{"formula": "monoclinic HfO₂", "sg": "#14", "case": "nitrogen interstitial, C1 geometry, q = +3", "xc": "HSE06 at r2SCAN's lattice", "mean N–O distance (defect N to 2 O neighbours) [Å]": 1.250}
{"formula": "monoclinic ZrO₂", "case": "nitrogen-germanium pair (N(O)–Ge(Zr)), q = +3, 3-coordinate O site, point group C1", "xc": "HSE06 at r2SCAN's lattice", "mean N–O distance (defect N to 2 O neighbours) [Å]": 1.403}
{"formula": "ZnGaInO₄", "sg": "#10", "case": "zinc-nitrogen pair (Zn(Ga)–N(O)), row-ordered Ga/Zn, charge state +3, C1 symmetry", "xc": "RPBE at r2SCAN's lattice", "mean N–O distance (defect N to 2 O neighbours) [Å]": 1.371}
{"formula": "bixbyite In₂O₃", "case": "vacancy-nitrogen pair (V(In)–N(O)), C1 geometry, q = +2", "xc": "HSE06 at r2SCAN's lattice", "remark": "the defect has a further local mode, which wasn't calculated", "mean N–O distance (defect N to 2 O neighbours) [Å]": 1.245}